indium(III) phosphide, Nb-for-In substitution (Nb_In) by G0W0 from r2SCAN + r2SCAN+rVV10 relaxation energies (remark: less sure for a partly filled d or f shell; not converged with the cell's size; not checked against measurements) => E(2+/1+) - E_VBM 0.46 eV
aluminum arsenide, Sr-for-Al substitution (Sr_Al) by DD-RSH-CAM (remark: not converged with the cell's size; this method missed its lab check) => E(1+/0) - E_VBM 0.54 eV, donor ionization energy (1+/0) 1.70 eV
rutile stannic oxide, O self-interstitial (O_i), in its lowest form at each charge by r²SCAN (remark: one charge would lose its carrier to a band; not checked against measurements) => E(2+/1+) - E_VBM -0.64 eV, d(ET − EV)/dp, +2/+1 level 5 meV/GPa, pressure coefficient of EC − ε(+2/+1) 49 meV/GPa
zirconium dioxide (space group No. 29), Pt in an interstitial position (Pt_i) by HSE (remark: a lower state may be missing; the guest may have taken a host atom's site; spin-orbit coupling matters here, and is left out; less sure for a partly filled d or f shell; the carriers may be the host's own; a charge may not be stable; the host's gap may be too narrow; this method missed its lab check) => E(2-/4-) - E_VBM 5.18 eV, E_CBM - E(2-/4-) 0.34 eV